At the DFT-PBEsol level, a sheet of WVS4 (+0.8% biaxial strain in its plane) (remark: without LO-TO splitting) shows a top optical phonon of 422 cm⁻¹. According to PET-OMAD-S+D3(BJ) (machine-learned potential), NaBiSSe [#109] ((110) in-plane biaxial strain of -1%) has an energy relative to the unstrained cell of 1.261 meV/atom and a mean in-plane stress, positive in tension of -0.893 GPa. According to MACE-MPA-0 (machine-learned potential), ZnBi₂SnO₆ [#146] has a lowest optical phonon at the zone centre (negative if imaginary) of 79.16 cm⁻¹. According to DFT-PBEsol, barium metasilicate [#38] (+2% biaxial strain in (001), no Poisson relaxation) has a mean distance to the nearest neighbour of 1.877 Å, a shortest distance from O to its first shell of neighbours of 1.622 Å and a longest distance from O to its first shell of neighbours of 1.786 Å. At the MACE-MPA-0 (machine-learned potential) level, BaSc₂Si₂O₈ [#165] shows an elastic constant C44 of 21.69 GPa, a Poisson's ratio (Hill average) of 0.333, a longitudinal speed of sound in a polycrystal of 5.689 km/s, a transverse speed of sound in a polycrystal of 2.847 km/s and an elastic Debye temperature of 368.9 K. At the HSE06@PBE level, PbGeC2 [P-4m2] (+1% uniaxial strain along [110]) shows a theoretical smallest direct gap of 1.085 eV. At the BLYP level, SrNi₂As₂ [#129] (constrained to the SrPt₂As₂ lattice) shows a density of states within about 0.2 eV of the Fermi level of 0.737 states/eV per atom. According to DFT-PBEsol, a 2D slab of MnFeI₄ (remark: not the ground state) has a work function of 5.0 eV. At the B3LYP level, magnesium metatitanate [#160] shows a theoretical band gap of 4.1 eV. In experiments on MgTiO3 (geikielite, R-3), the band gap is 3.7 eV. According to PET-OMat-S (machine-learned potential), Hg₆SSe₂Te₃ [#156] (shear strain of +5.4% between the [0001] and [11̄00] directions) has an energy relative to the unstrained cell of 3.527 meV/atom and a shear stress of 0.618 GPa. According to SevenNet-0 (machine-learned potential), KBiTe₂ [#166] (constrained to the TlBiTe₂ lattice) has a bulk modulus of 29 GPa. According to MEAM (force field), MnFe₂Ni₉ [#123] has a bulk modulus of 182 GPa.